{"compound": "TlYbO2", "space_group": "R-3m", "method": "HSE", "remark": "doubtful", "hole effective mass (harmonic mean over directions) [m₀]": 0.444}
{"compound": "Zn2Si2P3As", "space_group": "C2, monoclinic", "method": "GGA-PBEsol", "hole effective mass (harmonic mean over directions) [m₀]": 0.240}
{"compound": "CaSeO3", "space_group": "P21/c", "system": "+1.5% biaxial strain in the (010) plane, other dimensions held", "method": "GGA-PBEsol", "remark": "doubtful", "hole effective mass (harmonic mean over directions) [m₀]": 3.472}
{"compound": "Cs2NaNF6", "space_group": "Fm-3m", "system": "at 3 GPa", "method": "SCAN+rVV10", "hole effective mass (harmonic mean over directions) [m₀]": 7.010}
{"compound": "Ga3Al5P7As", "space_group": "R3m, rhombohedral", "system": "+1.5% biaxial strain in the (0001) plane", "method": "r²SCAN", "hole effective mass (harmonic mean over directions) [m₀]": 0.326, "strain energy [meV/atom]": 5.534, "⟨σ_∥⟩ (tension positive) [GPa]": 2.858}
{"compound": "La2CrAlO6", "space_group": "P4/mmm, tetragonal", "method": "AM05", "remark": "not the ground state", "hole effective mass (harmonic mean over directions) [m₀]": 1.747, "largest single-site spin moment (m_max) [μ_B]": 2.610}
{"compound": "BaAuN", "space_group": "C2/c, monoclinic", "method": "r²SCAN", "remark": "doubtful: the gap is so narrow that the bands may be inverted", "hole effective mass (harmonic mean over directions) [m₀]": 0.562}
{"compound": "Zn6SSe2Te3", "space_group": "Amm2", "method": "r²SCAN", "hole effective mass (harmonic mean over directions) [m₀]": 0.262, "total energy with respect to the Pmm2-ordered phase [meV/atom]": 0.547}
{"compound": "ordered In0.4Al0.6N", "space_group": "C2/m, monoclinic", "system": "+2% biaxial strain in the (001) plane, other dimensions held", "method": "TM", "hole effective mass (harmonic mean over directions) [m₀]": 0.588}
{"compound": "MgBeSnPbP4", "space_group": "Aem2, orthorhombic", "method": "SCAN", "remark": "doubtful", "hole effective mass (harmonic mean over directions) [m₀]": 0.268}
{"compound": "C4H4TlI3N2", "space_group": "P-1, triclinic", "method": "LDA", "remark": "doubtful", "hole effective mass (harmonic mean over directions) [m₀]": 3.135}
{"compound": "LaTlSeTe", "space_group": "P-6m2, hexagonal", "method": "GGA-PBEsol", "hole effective mass (harmonic mean over directions) [m₀]": 0.309, "shear modulus (VRH average) [GPa]": 17.44, "VRH Young's modulus [GPa]": 45.10, "elastic stiffness coefficient c11 [GPa]": 56.60, "elastic stiffness coefficient c12 [GPa]": 24.97}
{"compound": "C2H3AgClN", "space_group": "P21/m, monoclinic", "system": "at 1.5 GPa", "method": "r2SCAN+D3(BJ)", "hole effective mass (harmonic mean over directions) [m₀]": 1.985}
{"compound": "CsTiSe2", "space_group": "C2/c, monoclinic", "system": "-3% biaxial strain in the (100) plane", "method": "r²SCAN", "remark": "doubtful", "hole effective mass (harmonic mean over directions) [m₀]": 4.468}
{"compound": "Cs6GaBAs4", "space_group": "C2, monoclinic", "method": "r²SCAN", "remark": "doubtful", "hole effective mass (harmonic mean over directions) [m₀]": 2.018}
{"compound": "Na2SrBe2F8", "space_group": "R-3m, rhombohedral", "system": "+3.6% shear strain between [11-20] and [1-100]", "method": "r2SCAN+rVV10", "remark": "doubtful", "hole effective mass (harmonic mean over directions) [m₀]": 5.147}